Computed values

Q: What does r2SCAN give for CaScZn2 (P4/mmm)?
A: The (ρλ)_max (worst transport axis) is 19.6 ×10⁻¹⁶ Ω m².